Simulation summary

Cl grain boundary diffusion along the Σ9 (221)[1-10] symmetric tilt boundary in fcc Cu
functional: r2SCAN meta-GGA
remark: this method missed its lab check; may depend on the cell's width
barrier to chlorine migration by an interstitial or interstitialcy mechanism along [1-10]: 0.40 eV

Cl diffusion along the Mo Σ13(510)[001] symmetric tilt GB (bcc)
functional: RPBE
remark: the same calculation in r2SCAN missed its lab check; may depend on the cell's width
barrier to chlorine migration by an interstitial or interstitialcy mechanism along [1-50]: 2.78 eV